Calculated properties

- InAsSb2Se2Te4 (space group Pm): r²SCAN+D3(BJ) density 6.311 g/cm³, mean distance to the nearest neighbour 2.855 Å, lattice constant a 7.107 Å, lattice constant b 4.126 Å, lattice constant c 10.15 Å, β of the conventional cell 103.1 °
- Pd2Si (space group R-3m): optB86b-vdW density of states within about 0.2 eV of the Fermi level 0.246 states/eV per atom, energy relative to the P-62m structure 98.69 meV/atom
- ZrPd (space group P4/nmm): r2SCAN meta-GGA volume 18.7 Å³ per atom
- CsRbPtH2 (space group R3m): EV93 mean electronic relative permittivity 3.187, long-wavelength refractive index (mean over directions) 1.785, birefringence (extraordinary less ordinary index) -0.113